Calculated properties

Task: estimate the spin-polarised G0W0 from r²SCAN+U (with PBEsol+U's spin-orbit coupling added) result for orthorhombic Fe$_2$Sr$_3$O$_5$ in Immm (start: r²SCAN+U).
Answer: E$_g$ (G0W0+SOC, starting from r2SCAN+U) 1.84 eV, energy separation between spin-up and spin-down CBMs from one-shot GW on r2SCAN+U with spin-orbit interaction 0.00 eV and lowest unoccupied d level relative to the conduction band minimum from G₀W₀ on top of r²SCAN+U including spin-orbit coupling 1.75 eV

Task: estimate the spin-polarised G0W0 from r²SCAN+U (with PBEsol+U's spin-orbit coupling added) result for cubic Mo$_2$MgO$_4$ in Fd-3m (start: r²SCAN+U).
Answer: E$_g$ (G0W0+SOC, starting from r2SCAN+U) 3.29 eV, energy separation between spin-up and spin-down CBMs from one-shot GW on r2SCAN+U with spin-orbit interaction 0.00 eV and lowest unoccupied d level relative to the conduction band minimum from G₀W₀ on top of r²SCAN+U including spin-orbit coupling 0.00 eV